## carbon-depositing step CHCHCCHCHC* → CHCHCCHCH* + C* on the (100) face of rhodium
harmonic transition-state theory on rev-vdW-DF2 results
remark: this method missed its lab check on barriers
log10 of the forward rate constant in s⁻¹ at 200 °C: 5.7
log10 of the forward rate constant in s⁻¹ at 300 °C: 7.0
log10 of the forward rate constant in s⁻¹ at 400 °C: 7.9
log10 of the reverse rate coefficient in s⁻¹ per surface site at 300 °C, for unit coverages of the reacting species: 0.7